Calculated properties

Crystal & Symmetry & Case & Functional & Remark & Isotropic component of the aluminum-27 hyperfine interaction [MHz] & Axial part b of the aluminum-27 hyperfine interaction (A∥ = A$_{iso}$ + 2b) [MHz] \\
\hline
4H-SiC & - & Al$_\text{Si}$-Si$_\text{C}$ pair, 4H polytype, charge 0, spin 1/2, on the quasi-cubic site of C and the quasi-cubic site of Si, about C3v symmetry, nucleus: Al with 3 C at 1.93 Å and 1 Si at 2.36 Å, part of the defect, 2.36 Å from the atom with the most spin & HSE06 & the isotropic part lacks core polarization & -21.3 & 18.1 \\
Al1 N1 & - & point defect Pd$_\text{Al}$, charge +1, spin 1, about C3v symmetry, nucleus: Al with 4 N at 1.88 to 1.98 Å, 4.82 Å from the atom with the most spin & r²SCAN on HSE06 geometries & the isotropic part lacks core polarization & 0.08 & 0.17 \\
ordered Hf$_{0.5}$Zr$_{0.5}$O$_2$ & Pc & Al$_\text{Zr}$-W$_\text{Hf}$ pair, polar orthorhombic phase, Hf and Zr in alternate (001) planes, charge -1, spin 1, about C1 symmetry, nucleus: Al with 6 O at 1.89 to 2.08 Å, part of the defect, 3.19 Å from the atom with the most spin & HSE06 & the isotropic part lacks core polarization & 11.2 & 0.75 \\
α-Al$_2$O$_3$ & R$\bar{3}$c & Zn$_\text{Al}$-Zr$_\text{Al}$ pair, charge +1, spin 1/2, about C1 symmetry, nucleus: Al with 6 O at 1.85 to 2.02 Å, 2.02 Å from the atom with the most spin & PBEsol on HSE06 geometries & the isotropic part lacks core polarization & -7.81 & 0.49 \\
c-In$_2$O$_3$ & - & Al$_\text{In}$-Zn$_\text{In}$ pair, charge 0, spin 1/2, on the In site with 6 O at a mean 2.18 Å and the In site with 6 O at a mean 2.19 Å, about C1 symmetry, nucleus: Al with 6 O at 1.91 to 2.02 Å, part of the defect, 1.99 Å from the atom with the most spin & DD-PBE0 on HSE06 geometries & a lower, rearranged state exists; the isotropic part lacks core polarization & -19.2 & 0.87 \\
alpha-quartz GeO2 & P3121 & Al on Ge's site next to Y on Ge's site, charge -1, spin 1/2, about C1 symmetry, nucleus: Al with 4 O at 1.72 to 1.81 Å, part of the defect, 1.81 Å from the atom with the most spin & DD-PBE0 on HSE06 geometries & the isotropic part lacks core polarization & -28.3 & 1.34 \\
C & Fd-3m & Al on C's site next to N on C's site, charge -1, spin 1/2, about Cs symmetry, nucleus: Al with 1 N at 1.71 Å and 3 C at 1.78 to 1.80 Å, part of the defect, 2.64 Å from the atom with the most spin & HSE06 & the isotropic part lacks core polarization & -3.00 & 0.76 \\
A-type La$_2$O$_3$ & - & Al$_\text{La}$-O$_\text{i}$ pair, charge +1, spin 1/2, about C1 symmetry, nucleus: Al with 4 O at 1.80 to 1.84 Å, part of the defect, 2.33 Å from the atom with the most spin & r²SCAN on HSE06 geometries & the isotropic part lacks core polarization & -10.5 & 0.43 \\
quartz (SiO$_2$) & P3$_2$21 & Al$_\text{Si}$-Sn$_\text{Si}$ pair, charge +1, spin 1, about C1 symmetry, nucleus: Al with 4 O at 1.67 to 1.81 Å, part of the defect, 1.81 Å from the atom with the most spin & DD-PBE0 on HSE06 geometries & HSE06, which gave the structure, may spread the hole too far; the isotropic part lacks core polarization & -28.8 & -0.79 \\
Ga1 N1 & - & Al$_\text{Ga}$-F$_\text{N}$ pair, charge +1, spin 1/2, about Cs symmetry, nucleus: Al with 1 F at 1.81 Å and 3 N at 1.85 to 1.86 Å, part of the defect, 3.56 Å from the atom with the most spin & DD-PBE0 on HSE06 geometries & this charge is never the stable one; the isotropic part lacks core polarization & 1.79 & 1.49 \\
h-BN & P63/mmc & Al on B's site next to N on B's site, at the measured lattice, charge -1, spin 1/2, about C1 symmetry, nucleus: Al with 3 N at 1.80 Å, part of the defect, 2.41 Å from the atom with the most spin & HSE06 & this charge is never the stable one; a lower, rearranged state exists; the isotropic part lacks core polarization & 405 & 29.1 \\
beta-Si$_3$N$_4$ & - & Al$_\text{Si}$-Mg$_\text{Si}$ pair, charge 0, spin 1/2, about C1 symmetry, nucleus: Al with 4 N at 1.79 to 1.96 Å, part of the defect, 4.65 Å from the atom with the most spin & HSE06 & the isotropic part lacks core polarization & -0.57 & 0.21 \\